Task: estimate the r2SCAN+rVV10 result for the 151Eu Mössbauer effect in tetragonal FrEuSb [P4/nmm].
Answer: isomer shift against EuF3 (Eu) -9.6 mm/s, quadrupole coupling (Eu) 8.58 mm/s, field gradient Vzz (Eu) 6.83 ×10²¹ V/m² and field gradient's asymmetry (Eu) 0.00

Q: What does r2SCAN meta-GGA give for the 151Eu Mössbauer effect in orthorhombic LaEu2PdPt2Pb3 [Amm2]?
A: The isomer shift against EuF3 (Eu) is -7.8 mm/s, the quadrupole coupling (Eu) is 6.02 mm/s, the field gradient Vzz (Eu) is 4.79 ×10²¹ V/m² and the field gradient's asymmetry (Eu) is 0.07.

Task: estimate the r2SCAN meta-GGA result for the 151Eu Mössbauer spectrum of EuCuOSe [P4/nmm].
Answer: isomer shift against EuF3 (Eu) -1.9 mm/s

Task: estimate the r2SCAN meta-GGA result for the 151Eu Mössbauer effect in orthorhombic EuCr2B6 [Immm].
Answer: isomer shift against EuF3 (Eu) -5.2 mm/s, quadrupole coupling (Eu) -13.31 mm/s, field gradient Vzz (Eu) -10.6 ×10²¹ V/m² and field gradient's asymmetry (Eu) 0.92